Computed values

compound, system, method, DOS near EF (about ±0.4 eV) [states/eV per atom]
A15 Cr3Si, "neutral antisite chromium on the silicon sublattice (Cr_Si), 32 atoms per supercell", LAK, 0.701